Computed values

crystal & symmetry & case & method & remark & result \\
\hline
Li-doped ZnTe (F-43m, 6.25% of Zn sites substituted, 1.1×10²¹ cm⁻³) & - & regular array of uncharged dopant atoms, r2SCAN+rVV10-optimized cell of the undoped host, spin-orbit effects omitted & LAK on r2SCAN geometries & not checked against measurements & ε_v − ε_F 0.236 eV; conduction band minimum relative to the Fermi level 2.446 eV \\
perovskite BaTiO3 with 1 Mg for Ti and 1 O vacancy in 8 formula units & - & lowest arrangement found, stress-free, space group Cm, pseudocubic axes a ≤ b ≤ c & LDA & not checked against measurements; the cell is polar, so this may be a frozen ferroelectric's response; includes local shifts around the defects & ionic polarisation using formal charges 8.2 μC/cm2 \\
SiF3-Ge(SiH3)3 + CH3C(O)OOH reaction in water (Si-Ge bond oxidation, cluster model of SiGe) & - & reactants plus 3 explicit H2O, etchant conc. 1 M, multistep oxidative route & ωB97M-V/SMD//B3LYP-D4 & this method missed its lab check & electronic energy of the exit-channel complex relative to the separated-reactant asymptote -504.3 kJ mol⁻¹ \\
Ni on an Al site at the Σ5 (310)[001] symmetric tilt grain boundary of θ-phase CuAl2 & - & Al substitutional site, 1.8 Å off the boundary plane, 1 solute/0.91 nm² & r²SCAN & not checked against measurements & ΔE_seg from a substitutional site in bulk CuAl2 (negative = attractive) -0.48 eV \\
gas-phase formation of RhHCl2 and GeH3Cl from RhCl3 and GeH4 via ligand exchange & - & - & PW6B95-D3(BJ)//ωB97X-D3(BJ) & not checked against measurements; a ground state's spin is unsure; a lower saddle may exist & relative enthalpy ΔH of the singlet TS in step 1 of 2 at 298 K (separated reactants as zero) -39.0 kJ mol⁻¹ \\
α-quartz SiO2 & P3221 & Zr on Si's site next to interstitial O, charge -1, spin 1/2, about C1 symmetry, nucleus: Zr with 5 O at 1.95 to 2.06 Å, part of the defect, 2.06 Å from the atom with the most spin & HSE06 & - & ⁹¹Zr nuclear quadrupole coupling constant (NQCC) -36.6 MHz; η 0.43; net spin within the atom's Voronoi cell -0.022 electrons; net s-electron spin within the atom's projector augmented-wave sphere -0.004 electrons; p-projected spin magnetization within the atom's PAW sphere -0.001 electrons; N_d↑ − N_d↓ in the atom's PAW sphere -0.016 electrons \\
SiO2/Si(001) under 1.5% biaxial compressive strain & - & O atom (bonded to 2 Si at 1.59 Å with an angle of 164°; 5.7 Å from the defect's centre; 5.9 Å into the amorphous SiO2 from the other interface) at interstitial H (charge +1; 4.8 Å into the amorphous SiO2 from the interface) in a stack & PBEsol ΔSCF on HSE06 geometries & atoms' shifts narrowly missed their lab check; one small model of the interface & O 1s binding energy shift relative to the average inside the defect-free amorphous SiO2 0.45 eV; O 1s binding energy shift due to initial-state effects, relative to the line averaged over the interior of the amorphous SiO2 before the defect is introduced 0.37 eV; core-hole relaxation contribution to the O 1s chemical shift vs. the defect-free a-SiO2 interior average 0.08 eV \\
Ga2O3 with an amorphous structure & - & O atom (bonded to 3 Ga; 3.51 Å from the defect) at interstitial H (charge -1; as H on metal; nearest metals Ga at 1.7 Å, Ga at 1.8 Å, Ga at 2.6 Å, Ga at 2.9 Å and Ga at 3.2 Å) & LAK on r2SCAN geometries & such values missed their lab check; a learned potential made the glass; usually not the lowest form at this charge & ¹⁷O quadrupolar coupling constant C_Q 6.01 MHz \\
interstitial H in amorphous In-Ga-Sn-Zn oxide (In:Ga:Sn:Zn = 2:1:1:2) & - & electron chemical potential at the CBM, ½H2 as the reservoir & HSE06 (relaxed in HSE06) & a learned potential made the glass; not checked against measurements; some of its traps are shallow in r2SCAN, and may ionise in a larger cell & std. dev. of formation energy over sites, q = -1 0.49 eV \\
W(CO)6 adsorbed on the clean Al(111) surface & - & associative (non-dissociative) adsorption at 0.91 nm⁻² & vdW-DF2 & the same calculation in r2SCAN+rVV10 missed its lab check; at best metastable, as a reacted form is lower in r2SCAN+rVV10 & adsorption energy, negative when adsorption is favourable -0.37 eV \\
clean Si0.75Ge0.25(001)-2×1 & - & band of the Si-H stretch of SiH bonded to three Si (one mode per cell) at the reacting site after the step PH3(g) → PH2* + H* (at the two atoms of one dimer (bare Si and bare Si)), 2.4 nm² cell & rev-vdW-DF2 & the product may have lower forms & average interatomic distance in the bonds that stretch 1.504 angstrom \\
a-InGaZnO4 cooled at a rate of 270 × 10¹² K/s & - & interstitial H (charge 0; as H on metal; nearest metals Zn at 1.7 Å, Zn at 1.7 Å, Zn at 2.6 Å, Zn at 2.7 Å and Zn at 3.0 Å) & HSE06 & not checked against measurements; a learned potential made the glass & formation energy of this charge state above the mean of its two neighbours, positive if never stable, hydride only at -1 2.34 eV \\
wurtzite gallium(III) nitride & No. 186 & O dopant on a N site adjacent to H in an interstitial position, M_tot = 1 μ_B at q = +1, M_tot = 0 μ_B at q = 0, metastable state at q = +1 & DD-r2SCAN & one charge is never the lowest (negative U); the pair isn't bound at some charges & (+/0) charge transition level above the VBM 1.35 eV; donor ionization energy (+/0) 2.34 eV \\
gaseous InMe2(OSiMe3) & - & name: dimethyl(trimethylsiloxo)indium & binary-encounter-Bethe (BEB) theory on Hartree-Fock orbitals with an ωB97M-V threshold & not checked against measurements & electron-impact total ionization cross section (TICS) at 10 eV 0.208 Å²; electron-impact total ionization cross section (TICS) at 12 eV 1.02 Å²; electron-impact total ionization cross section (TICS) at 15 eV 2.86 Å² \\
amorphous In-Zn oxide (In:Zn = 1:2) & - & In atom (bonded to 4 O and 1 H; to 5 O without the defect; 1.86 Å from the defect) at an O vacancy with one H 2.9 Å away (charge -1; as H on metal; the missing O was bonded to 1 In and 3 Zn; the metals nearest to the vacant site are Zn at 1.5 Å, Zn at 1.6 Å, Zn at 1.9 Å, In at 2.7 Å and In at 2.9 Å) & HSE06 on r2SCAN geometries & such values missed their lab check, which had only other elements; a learned potential made the glass; metals trap two of the electrons, and in HSE06 such forms are almost never as stable as charge +1 & ¹¹⁵In quadrupolar coupling constant C_Q 241 MHz \\
adsorbate-free Ir(111) & - & Cl atom (bonded to 2 Ir of the surface) of the adsorbed product of the step MoCl4* → MoCl3* + Cl* (earlier: MoCl5 dissociates at its bond to Cl), coverage = 0.98/nm2 & RPBE ΔSCF on r2SCAN+rVV10 geometries & not checked against measurements; the product may have lower forms & BE(Cl 2p3/2) + Φ(adsorbate-free surface) − BE(Cl 2p3/2, Cl bonded to H in HCl gas) -3.85 eV \\